Computed values

[r2SCAN meta-GGA] intermetallic Sc3PtAl3Sn2 (space group P-62m) (remark: metallic, and in good metals electrons carry most of the heat): ratio of bulk modulus to shear modulus = 1.71, longitudinal wave velocity = 5.28 km/s, transverse wave speed cT = 3.03 km/s, average speed of sound = 3.36 km/s, θD = 372 K, minimum lattice thermal conductivity = 0.87 W/(m·K)
[r2SCAN meta-GGA] intermetallic Mg3Pd (space group P6_3cm): ε2^inter(3 eV) = 5.9, ε2^inter(5 eV) = 2.3